Calculated properties

compound & space group & theory & result \\
\hline
GaNi$_5$ & C2/m, monoclinic & r²SCAN & nearest neighbours (Ni–Ni) 2.45 Å; nearest neighbours (Ni–Ga) 2.48 Å \\
Co$_2$MoB$_4$ & Immm, orthorhombic & r²SCAN & resistivity times mean free path along worst axis 22.0 ×10⁻¹⁶ Ω m² \\
C$_{24}$H$_{44}$N$_2$O$_4$ & P-1, triclinic & r2SCAN+rVV10 & formation energy -0.3 eV per atom \\
RhPt2Bi4 & C2/m & r²SCAN & states at Fermi level with spin-orbit coupling 0.48 per eV per atom \\
Sr4Bi3F17 & P1 & r²SCAN & electron mass (at 13° from a) 18 m_e; electron mass (at 20° from the normal to the ac plane) 43 m_e \\
AuAgPd$_6$ & P4/mmm, tetragonal & r²SCAN & magnetisation 0.090 T; spin polarisation at Fermi level -15 % \\
Na$_3$NiAsO$_7$C & P2$_1$/m, monoclinic & r2SCAN+U & hole mass (at 24° from the normal to the bc plane) 8.5 m_e; hole mass (at 5° from [10−1]) 26 m_e \\
Cm2SBr4 & C2/c & r2SCAN+rVV10 & hole mass (at 8° from the normal to the bc plane) 0.51 m_e; hole mass (at 8° from c) 3.6 m_e; hole mass (along b) 6.9 m_e \\
Mn$_2$MgSb$_4$O$_{12}$ & P1, triclinic & r2SCAN+U & elastic constant (C24) -0.3 GPa; elastic constant (C25) -15.8 GPa; elastic constant (C26) 13.8 GPa; elastic constant (C34) -3.1 GPa; elastic constant (C35) -48.8 GPa; elastic constant (C36) 3.9 GPa \\
MgSc8S4 & I4/m & r²SCAN & nearest neighbours (Sc–S) 2.49 Å; nearest neighbours (Mg–Sc) 3.21 Å \\
Au$_3$Pd$_2$Ca$_4$ & P-3m1, trigonal & r²SCAN & states at the Fermi level per eV per atom of its element (Ca 3d) 0.32; states at the Fermi level per eV per atom of its element (Pd 4d) 0.081; states at the Fermi level per eV per atom of its element (Au 5d) 0.042 \\
MoKFr$_2$Cl$_6$ & Fm-3m, cubic & r2SCAN with spin–orbit coupling & orbital moments (spins along c, Mo) -0.055 μB; orbital moments (spins along a, Mo) -0.055 μB \\
C$_{16}$H$_{16}$O$_2$S & P-1, triclinic & HSE06 & theoretical band gap 3.4 eV \\
LaPdCuGa2 & P4/nmm & r²SCAN & permittivity at 633 nm (ε1) -9.6; permittivity at 633 nm (ε2) 14 \\
Sn$_2$InMg$_2$ & Cmmm, orthorhombic & r²SCAN & states at Fermi level with spin-orbit coupling 0.39 per eV per atom \\
SrAs$_3$ & C2/m, monoclinic & r2SCAN+rVV10 & plasma frequency 0.97 eV; rms Fermi velocity 3.81 ×10⁵ m/s; resistivity times mean free path 210 ×10⁻¹⁶ Ω m²; lowest plasma frequency 0.54 eV; highest plasma frequency 1.33 eV; resistivity times mean free path along best axis 116 ×10⁻¹⁶ Ω m² \\
WF5 & C2/c & r2SCAN+U+rVV10 & nearest neighbours (W–F) 1.86 Å \\
HfNbIr2 & P4/mmm & r²SCAN & interband ε2 (0.5 eV) 49; interband ε2 (0.75 eV) 24; interband ε2 (1 eV) 19; interband ε2 (1.25 eV) 17; interband ε2 (1.5 eV) 14; interband ε2 (2 eV) 21 \\
NdPrCl$_3$ & C2/m, monoclinic & r2SCAN+rVV10 shifted to the HSE06 gap & refractive index at 589 nm (along b) 2.05; refractive index at 589 nm (at 31° from c) 2.08; refractive index at 589 nm (at 58° from a) 2.81 \\
C$_7$H$_5$KOS & C2/c, monoclinic & r2SCAN+rVV10 & electrons per atom (filled shells, K 3p) 6.0; band centre from the valence band top (filled shells, K 3p) -12.28 eV; electrons per atom (filled shells, H 1s) 0.7; band centre from the valence band top (filled shells, H 1s) -5.98 eV; electrons per atom (filled shells, C 2p) 2.8; band centre from the valence band top (filled shells, C 2p) -4.87 eV \\
Pd$_2$BaAs & I4$_1$/amd, tetragonal & r2SCAN+rVV10 & quadrupole coupling size (As) 32.2 MHz; highest NQR line (As) 16.1 MHz \\
Ga$_2$AuPdCa & P4/nmm, tetragonal & r²SCAN & theoretical band gap with spin-orbit coupling 0.00 eV \\
hexagonal neodymium manganese germanide (NdMn6Ge6) & P6/mmm & r²SCAN & plasma frequency 1.96 eV; rms Fermi velocity 2.71 ×10⁵ m/s; resistivity times mean free path 37.4 ×10⁻¹⁶ Ω m²; lowest plasma frequency 1.23 eV; highest plasma frequency 2.24 eV; resistivity times mean free path along best axis 29.7 ×10⁻¹⁶ Ω m² \\
CmCuZnAs$_2$ & P3m1, trigonal & r²SCAN & volume 20 Å³ per atom \\